With DFT-r2SCAN, we obtain for a native Si interstitial (Si_i) in zinc-blende SiGe (an ordered alloy, charge 0, C1 symmetry, local vibrational mode: the 3rd highest of 4, in a phonon gap) an angle of the mode eigenvector to a ⟨111⟩ axis at the defect's silicon atom of 13 °.